| compound | space group | functional | remark | heat of formation [eV atom⁻¹] |
|---|---|---|---|---|
| Ca2Ag5AuGa4 | Immm | PET-MAD-S 1.6 (machine-learned potential) | - | -0.30 |
| AlHfBi | P4/nmm | vdW-DF2 | - | -0.07 |
| VMo₂N₃ | R32 | revTPSS | - | -0.66 |
| TaNi₂B₄ | Immm | rVV10 | doubtful: it includes the strain energy of another functional's geometry | -0.35 |
| In4AlAs3Sb2 | R3m | DFT-PBEsol | - | -0.13 |
| W₃TaSi₂C₆ | P3m1 | MS-B86bl | - | 0.39 |
| In3Ga2As2Sb3 | R3m | r²SCAN+SOC | - | -0.28 |
| Fe₂Se₃ | R-3c | rSCAN | doubtful: it includes the strain energy of another functional's geometry | -0.15 |